Simulation summary

crystal; case; theory; remark; result
Ti(CH3)Cl3(ads) + AlCl3(ads) → Ti(CH3)Cl2(ads) + AlCl4(ads) on Al-terminated γ-TiAl(110); -; rev-vdW-DF2; further bonds break past the saddle; "r(Ti···Cl) of the scissile bond in the transition structure 3.27 Å; forming Cl-Al bond distance at the TS 2.38 Å; modulus of the imaginary harmonic frequency of the transition structure on a rigid slab 65 cm-1; net Bader charge of the adsorbate at the transition state -3.10 e; ZPE correction to the forward barrier -0.02 eV"
the reaction Al(CH3)2* + TiCl4* → Al(CH3)2Cl* + TiCl3* on Al-terminated Al3Ti(110); -; rev-vdW-DF2; further bonds break past the saddle; "r(Ti···Cl) of the scissile bond in the transition structure 3.51 Å; forming Al-Cl bond distance at the TS 2.60 Å; modulus of the imaginary harmonic frequency of the transition structure on a rigid slab 66 cm-1; net Bader charge of the adsorbate at the transition state -1.75 e; ZPE correction to the forward barrier -0.01 eV"
the reaction Ti(NH)Cl2* → Ti(NH)Cl* + Cl* on N/Ti-terminated TiN(100); -; rev-vdW-DF2; -; "r(Ti···Cl) of the scissile bond in the transition structure 3.51 Å; modulus of the imaginary harmonic frequency of the transition structure on a rigid slab 64 cm-1; net Bader charge of the adsorbate at the transition state -0.85 e; ZPE correction to the forward barrier -0.01 eV"
reaction TiCl* → Ti* + Cl* on Si-terminated C54-TiSi2(111) precovered with 8.8 Si per nm²; 1.36 nm² cell; rev-vdW-DF2; -; "r(Ti···Cl) of the scissile bond in the transition structure 3.61 Å; modulus of the imaginary harmonic frequency of the transition structure on a rigid slab 24 cm-1; net Bader charge of the adsorbate at the transition state 0.36 e; ZPE correction to the forward barrier 0.00 eV"